Simulation summary

| Crystal | Space group | Case | Method | Remark | Result |
|---|---|---|---|---|---|
| Cr + Sr system (two neutral atoms in free space) | - | state: lowest found, ratio: interaction energy / unscreened nuclear repulsion energy | scalar-relativistic r²SCAN | not checked against measurements | screening function (2 Å apart) 0.000370; screening function (2.2 Å apart) 0.000239; screening function (2.4 Å apart) 0.000109; screening function (2.6 Å apart) 5.95e-06; screening function (2.8 Å apart) -6.6e-05 |
| wurtzite aluminium nitride | P6₃mc | vacancy–hydrogen complex (V_{Al}–Hᵢ), charge -1, spin 1/2, about Cs symmetry, nucleus: N with 4 Al at 1.89 to 1.93 Å, 2.87 Å from the atom with the most spin, mean of 2 alike | r²SCAN on HSE06 geometries | - | quadrupole coupling eQVzz/h of ¹⁴N 0.11 MHz; net spin on the atom (in its Voronoi cell) 0.038 electrons |